{"formula": "monoclinic ZrO2", "sg": "P2_1/c, no. 14", "case": "substitutional Y impurity at the Zr site, charge 0, spin 1/2, about C1 symmetry, nucleus: Zr with 7 O at 2.05 to 2.25 Å, 2.17 Å from the atom with the most spin", "xc": "r2SCAN on HSE06 geometries", "remark": "a lower, rearranged state exists", "e²qQ/h (⁹¹Zr) [MHz]": 15.2, "integrated spin magnetization in the atom's Voronoi volume [electrons]": -0.015}
{"formula": "ZrHfO4", "sg": "Pc, no. 7", "case": "C–Al complex (C_O–Al_Hf), polar orthorhombic phase, Hf and Zr in alternate (001) planes, charge 0, spin 1/2, on the O site with 2 Hf and 1 Zr at a mean 2.11 Å, about C1 symmetry, nucleus: Zr with 7 O at 2.09 to 2.26 Å, 3.15 Å from the atom with the most spin", "xc": "r2SCAN on HSE06 geometries", "e²qQ/h (⁹¹Zr) [MHz]": -36.9, "integrated spin magnetization in the atom's Voronoi volume [electrons]": 0.010}
{"formula": "alpha-Al2O3", "sg": "R-3c", "case": "Ca on Al's site next to Zr on Al's site, charge +1, spin 1/2, about C1 symmetry, nucleus: Zr with 6 O at 2.01 to 2.09 Å, part of the defect, 5.37 Å from the atom with the most spin", "xc": "r2SCAN on HSE06 geometries", "e²qQ/h (⁹¹Zr) [MHz]": -27.8, "integrated spin magnetization in the atom's Voronoi volume [electrons]": 0.000}
{"formula": "bixbyite Y2O3", "case": "Zr–Zr complex (Zr_Y–Zr_Y), charge -1, spin 1/2, on the Y site with 6 O at a mean 2.28 Å and the Y site with 6 O at a mean 2.28 Å, about C1 symmetry, nucleus: Zr with 6 O at 2.16 to 2.26 Å, part of the defect and with the most spin", "xc": "PBEsol on HSE06 geometries", "remark": "not checked against measurements", "e²qQ/h (⁹¹Zr) [MHz]": -33.3}
{"formula": "beta-Ga2O3", "case": "Zr–Be complex (Zr_Ga–Be_Ga), charge +1, spin 1/2, on the Ga site with 4 O at a mean 1.84 Å and the Ga site with 6 O at a mean 2.00 Å, about C1 symmetry, nucleus: Zr with 6 O at 2.02 to 2.16 Å, part of the defect, 4.69 Å from the atom with the most spin", "xc": "PBEsol on HSE06 geometries", "e²qQ/h (⁹¹Zr) [MHz]": -28.8, "integrated spin magnetization in the atom's Voronoi volume [electrons]": 0.000}
{"formula": "zircon-type ZrSiO4", "case": "substitutional Y impurity at the Zr site, charge 0, spin 1/2, about C1 symmetry, nucleus: Zr with 8 O at 2.06 to 2.31 Å, 2.13 Å from the atom with the most spin", "xc": "PBEsol on HSE06 geometries", "remark": "the defect's images may have set the spin's place", "e²qQ/h (⁹¹Zr) [MHz]": -23.4, "integrated spin magnetization in the atom's Voronoi volume [electrons]": -0.009}
{"formula": "wurtzite AlN", "sg": "P63mc", "case": "Zr on Al's site, charge 0, spin 1/2, about Cs symmetry, nucleus: Zr with 5 N at 2.06 to 2.74 Å, part of the defect and with the most spin", "xc": "DD-PBE0 on HSE06 geometries", "remark": "not checked against measurements", "e²qQ/h (⁹¹Zr) [MHz]": -22.8}
{"formula": "HfO2", "sg": "Pca2_1, no. 29", "case": "Zr–Si complex (Zr_Hf–Si_Hf), charge +1, spin 1/2, about C1 symmetry, nucleus: Zr with 7 O at 2.00 to 2.71 Å, part of the defect, 2.71 Å from the atom with the most spin", "xc": "r2SCAN on HSE06 geometries", "remark": "the electron may be partly the host's own", "e²qQ/h (⁹¹Zr) [MHz]": -48.8, "integrated spin magnetization in the atom's Voronoi volume [electrons]": -0.003}